Calculated properties

Calculations on YbGe₂VO₇ (P1, triclinic) with r2SCAN+U yield a net magnetic moment μ of 0.00 μB/atom.
Calculations on YFeB₂ (Pnma, orthorhombic) with r²SCAN yield a net magnetic moment μ of 0.00 μB/atom.